compound; symmetry; system; method; remark; result
Ge3HfO8; Immm, #71; -; GW (G0W0@PBE); -; calculated Eg (direct) 3.494 eV
HfZr2TiN4; Imma, #74; 46% unlike-species pairs, Imma ordering; PET-OMAD-S (machine-learned potential); -; energy relative to the Cmmm ordering -17.13 meV/atom
H4AsF; P63mc; -; LDA; doubtful; harmonic mean of the directional hole effective masses 2.304 m_0
InBNAs; P-6m2, #187; -; PBEsol+D3(BJ); -; harmonic mean of the directional hole effective masses 0.977 m_0
Ce2TaPO8; Cm; -; GGA-PBE; -; largest local spin magnetic moment μ_spin 0.885 μB
Y2TaSbO8; Cm, #8; -; GGA-PBE; -; cell volume per atom 13.5 Å3/atom
WNbS4; P-6m2, #187; +1% isotropic strain within the (0001) plane; PBE+D3(BJ); -; "density of states within about 0.2 eV of the Fermi energy 0.433 states/eV per atom; total energy per atom referenced to zero strain 2.735 meV/atom; ⟨σ∥⟩ (tension positive) 2.634 GPa"
WTe2; -; 2D slab, uniaxial strain of +1.6% in the sheet plane, transverse to the shortest primitive vector, no Poisson relaxation; Stillinger-Weber (force field); without LO-TO splitting; ω_max(Γ) 264 cm⁻¹
WMo; Cmmm; +2% biaxial strain in the (001) plane, other dimensions held; LDA; -; "total energy per atom referenced to zero strain 26.23 meV/atom; ⟨σ∥⟩ (tension positive) 13.07 GPa"
FeB-type HfSi; Pnma; +3% shear strain between [001] and [010]; GGA-PBEsol; -; "nearest-neighbor distance averaged over all atoms 2.548 Å; shortest Si nearest-neighbour distance 2.421 Å; longest Si bond length in the first coordination shell 2.872 Å"
Li16Ta2As8O; R-3; -; HSE06@PBE; -; calculated Eg (direct) 2.416 eV
TaNbS5; I4mm, #107; -; r²SCAN; -; density of states within about 0.2 eV of the Fermi energy 0.423 states/eV per atom
chalcopyrite MgSnAs2; -; lattice fixed to that of CdSnAs2; GGA-PBEsol; -; "nearest-neighbor distance averaged over all atoms 2.630 Å; average distance from the Mg site to its 4 nearest neighbors 2.632 Å"
C54 TiSi2; Fddd; -1% uniaxial strain along [010]; PET-OMat-S (machine-learned potential); -; "total energy per atom referenced to zero strain 1.275 meV/atom; σ (uniaxial, tension positive) -2.808 GPa"
CdInAlO4; R3m, #160; -2% uniaxial deformation along [11-20]; GGA-PBEsol; -; "total energy per atom referenced to zero strain 2.230 meV/atom; σ (uniaxial, tension positive) -2.858 GPa"
Ti2MoPtSi4; Pm; +2% biaxial strain in the (001) plane; r²SCAN; -; "longest Mo bond length in the first coordination shell 2.790 Å; out-of-plane strain ε⊥ for the (001) orientation -3.040 %"
Pd5CuSn2; Pmm2, #25; -; PET-OMat-S (machine-learned potential); without LO-TO splitting; ω_max(Γ) 198 cm⁻¹
HfSe2; -; 2D slab; HSE; -; calculated electronic band gap 1.18 eV
RuSi2; I4/mmm; on the lattice of RuAl2; optB86b-vdW; -; "density of states within about 0.2 eV of the Fermi energy 0.781 states/eV per atom; average band velocity magnitude at EF 4.446 10⁵ m/s"
Cu2MnZrF8; I-4, #82; -; PBE+U; -; calculated Eg sampled on the k-grid (possibly larger than the full-zone gap, set to 0 when less than 0.1 eV) 0.61 eV
PdMg2; Fm-3m, #225; -; EAM (force field); -; cell volume per atom 23.9 Å3/atom
ordered AlAs0.25Sb0.75; R3m, #160; +3% isotropic strain within the (0001) plane; r²SCAN; -; me* 0.12 m_0
Cr3Nb2WN6; Cmmm, #65; lattice fixed to that of Ti3Nb2WN6; GGA-PBEsol; -; "nearest-neighbor distance averaged over all atoms 2.135 Å; average distance from the Cr site to its 6 nearest neighbors 2.142 Å"
PbSiCSn; P3m1; -; MACE-MPA-0 (machine-learned potential); -; E_form 0.12 eV/atom